Simulation summary

crystal; space group; system; functional; remark; result
clean TiN(100) slab; -; "surface Ti atom (bonded to 5 N, and to O of the adsorbate; level with the adsorbate-free surface's top heavy atom) beside intact adsorbed WOCl4, coverage 0.86 × 10¹⁴ cm⁻²"; r²SCAN on r²SCAN+rVV10 geometries; -; "Bader charge of Ti (ground state) 1.90 e; Bader charge of Ti (with the core hole, counting its charge) 1.52 e"
additional titanium atom in the amorphous SiO2 matrix; -; net charge 0, mean of the cells; DFT-r2SCAN; "a learned potential made the glass; a saddle is unconfirmed"; "Bader charge of Ti (at the transition state of migration) 1.38 e; net spin moment (at the transition state of migration) 2 μB; distance from Ti to its nearest atom (at the transition state of migration) 1.95 Å; strain energy of the glass (at the transition state of migration) 6.94 eV"
pristine anatase TiO2(101); -; "surface Ti atom (bonded to 5 O, and to Cl of the adsorbate; 0.8 Å below the adsorbate-free surface's top heavy atom) beside intact adsorbed Si2Cl6, coverage 0.86 × 10¹⁴ cm⁻²"; r²SCAN on r²SCAN+rVV10 geometries; at best metastable, as a reacted form is lower; "Bader charge of Ti (ground state) 2.27 e; Bader charge of Ti (with the core hole, counting its charge) 2.06 e"
AuAl2; No. 225; Ti_Au center; DFT-r2SCAN; -; "Bader charge of Ti 0.42 e; magnetic moment of Ti 0 μB; relaxation volume 4.4 Å³; shortest Ti-Al distance 2.59 Å"
bare C54-TiSi2(001); -; "surface Ti atom (bonded to 6 Si, and to C of the adsorbate; 0.1 Å above the adsorbate-free surface's top heavy atom) beside reacted Mo(CO)6 (split into C6MoO5 (on Si and Ti) and O (on Si and Ti)), coverage 0.64 per nm²"; r²SCAN on r²SCAN+rVV10 geometries; "the thin slab distorts; the surface is metastable, as it has a lower form; other products may be lower"; "Bader charge of Ti (ground state) 1.34 e; Bader charge of Ti (with the core hole, counting its charge) 0.94 e"
monoclinic HfO2(-111) hydroxylated to 2.3 bridged and 2.3 terminal OH groups/nm²; -; Ti atom (bonded to 4 O, and to 2 O of the surface) of intact adsorbed Ti(OiPr)4, coverage 0.57 × 10¹⁴ cm⁻²; r²SCAN on r²SCAN+rVV10 geometries; -; "Bader charge of Ti (ground state) 2.30 e; Bader charge of Ti (with the core hole, counting its charge) 2.08 e; adsorbate's gain of Bader electrons with the core hole (which overstates the charge transfer) 0.33"
pristine Ti(0001); -; "surface Ti atom (bonded to 9 Ti, and to O of the adsorbate; level with the adsorbate-free surface's top heavy atom; one of 3 alike) beside reacted acetic acid (split into C2H3O (on Ti) and OH (on Ti)), coverage 0.84 × 10¹⁴ cm⁻²"; r²SCAN on r²SCAN+rVV10 geometries; other products may be lower; "Bader charge of Ti (ground state) 0.10 e; Bader charge of Ti (with the core hole, counting its charge) -0.53 e; range of the initial-state Ti 2p3/2 shifts over the like atoms (highest less lowest) 0.10 eV"
hydroxylated hexagonal La2O3(0001), with 10.0 OH per nm²; -; "Ti atom (in C4H13N2OTi; bonded to O and 2 N, and to 2 O of the surface) of the adsorbed product of the step O-Ti(NMe2)3* + H2O → O-Ti(NMe2)2(OH)* + HNMe2 (earlier: Ti(NMe2)4 binds at O-H and loses NMe2 as HNMe2), coverage 0.83 per nm²"; r²SCAN on r²SCAN+rVV10 geometries; "one of several forms of this termination; the surface is metastable, as it has a lower form; the product may have lower forms; a little less sure, as it converged slowly"; "Bader charge of Ti (with the core hole, counting its charge) 1.92 e; adsorbate's gain of Bader electrons with the core hole (which overstates the charge transfer) 0.46"
4H-SiC(0001), with one OH on each top Si atom; -; "Ti atom (in C6H18N3Ti; bonded to 3 N, and to O of the surface) of the adsorbed product of the step O-H* + Ti(NMe2)4 → O-Ti(NMe2)3* + HNMe2, coverage 1.02 per nm²"; r²SCAN on r²SCAN+rVV10 geometries; "an idealized termination; the product may have lower forms"; "Bader charge of Ti (ground state) 2.10 e; Bader charge of Ti (with the core hole, counting its charge) 1.84 e; adsorbate's gain of Bader electrons with the core hole (which overstates the charge transfer) 0.28"
clean InAs(110) slab; -; "Ti atom (in Cl3Ti; bonded to 3 Cl, and to As of the surface) of the adsorbed product of the step TiCl4 → TiCl3* + Cl*, coverage 0.64 × 10¹⁴ cm⁻²"; r²SCAN on r²SCAN+rVV10 geometries; "the product may have lower forms; less sure, as electrons probably drifted into a level that the hole pulls down"; "Bader charge of Ti (with the core hole, counting its charge) 1.47 e; adsorbate's gain of Bader electrons with the core hole (which overstates the charge transfer) 0.96"
Nb4N3; No. 139; diffusion of interstitial Ti; DFT-r2SCAN; -; "Bader charge of Ti (in the lowest state) 0.87 e; magnetic moment of Ti (in the lowest state) 0 μB; relaxation volume (in the lowest state) 15.9 Å³; shortest Ti-N distance (in the lowest state) 2.18 Å; shortest Ti-Nb distance (in the lowest state) 2.29 Å"
NbN; No. 187; Ti_Nb center; DFT-r2SCAN; -; "Bader charge of Ti 1.59 e; magnetic moment of Ti 0 μB; relaxation volume -2.5 Å³; shortest Ti-N distance 2.22 Å; shortest Ti-Nb distance 2.85 Å"